PBEsol predicts that the (010) facet of Cu$_2$USr$_2$S$_5$ (space group C2/m) (slab thickness = 3.9 Å) has a conduction band minimum below the vacuum level of 3.25 eV.
r2SCAN predicts that the (100) facet of SnPtS (space group Pca2$_1$) (slab thickness = 9.2 Å) (remark: doubtful: this method may have relaxed the cell to another structure than the given one) has a conduction band minimum below the vacuum level of 4.59 eV.
HSE12s gives a (110)-oriented film of ZrO$_2$ (ca. 7 Å thick) a conduction band minimum below the vacuum level of 1.55 eV.
PBEsol predicts that the (001) surface of CaMgGe (space group Pnma) (8.3 Å film) has a conduction band minimum below the vacuum level of 2.66 eV.
HSE06+D3 gives a 2D form of HfS$_2$ (space group R-3m) (1 ML) a conduction band minimum below the vacuum level of 4.90 eV.
rVV10 predicts that a 2D form of NbPo$_2$H (space group R3m) (1 ML) has a conduction band minimum below the vacuum level of 3.61 eV.
HLE16 predicts that the (100) surface of YSc2N3 (space group P4/nmm) (9.8 Å film) has a conduction band minimum below the vacuum level of 2.83 eV.
r2SCAN predicts that the (100) facet of HgCdOSe (space group Pca2$_1$) (slab thickness = 10.0 Å) has a conduction band minimum below the vacuum level of 4.97 eV.
r2SCAN+rVV10 gives a sheet of CoAlCl6 (space group C2) (3 layers) a conduction band minimum below the vacuum level of 5.52 eV.
r2SCAN gives a (100) film of KLiS (about 13 Å thick, with Cs for the outermost K) a conduction band minimum below the vacuum level of 0.69 eV.
HISS+SOC gives the (010) facet of TlNa$_4$I$_5$ (space group Immm) (slab thickness = 13.2 Å) (remark: doubtful: the step to a band edge, which was taken from another method's bands, may not hold here) a conduction band minimum below the vacuum level of 2.33 eV.
TM predicts that the (010) surface of CaBiO3 (space group P21/c) (9.0 Å film) has a conduction band minimum below the vacuum level of 4.23 eV.
r2SCAN+D3(BJ) gives a 2D form of HfSeTe (space group C2/m) (2-layer stack) a conduction band minimum below the vacuum level of 4.85 eV.
HISS predicts that the (001) surface of FeTi2O5 (space group Cmcm) (10.0 Å film) has a conduction band minimum below the vacuum level of 2.84 eV.
PBEsol predicts that the (11-20) surface of Hg3S2Se (space group P3m1) (6.3 Å film) has a conduction band minimum below the vacuum level of 4.65 eV.
HSE06 predicts that a (010) film of Li2TlCl3 (about 8 Å thick (on the ordered crystal's own axes)) has a conduction band minimum below the vacuum level of 2.54 eV.
r2SCAN predicts that the (100) facet of RhSr$_2$BaO$_5$ (space group Immm) (slab thickness = 7.6 Å) has a conduction band minimum below the vacuum level of 2.84 eV.
MS-PBEl gives the (010) facet of HgCu$_2$SiSSe$_3$ (space group Cm) (slab thickness = 8.0 Å) a conduction band minimum below the vacuum level of 4.31 eV.
r2SCAN predicts that a neutral Ge-on-I antisite (next to 1 Ge and 2 Sr) in a sheet of SrGe2I6 (27-atom cell) has a conduction band minimum below the vacuum level of 4.61 eV.
PBEsol gives the (100) facet of ZnNaAsO$_4$ (space group I-4) (slab thickness = 7.7 Å) a conduction band minimum below the vacuum level of 4.34 eV.
HSE06 predicts that the (001) facet of BaTeO$_4$ (space group P2$_1$/c) (slab thickness = 6.8 Å) has a conduction band minimum below the vacuum level of 2.05 eV.
HISS predicts that a (111)-oriented film of CeO$_2$ (ca. 9 Å thick) has a conduction band minimum below the vacuum level of 3.59 eV.
LDA predicts that the (11-20) facet of HgCd$_2$SSe$_2$ (space group P3m1) (slab thickness = 8.5 Å) has a conduction band minimum below the vacuum level of 4.59 eV.
r2SCAN+D4 gives a 2D form of Ga$_3$InSe$_3$S (space group Pm) (2-layer stack) (remark: doubtful) a conduction band minimum below the vacuum level of 4.06 eV.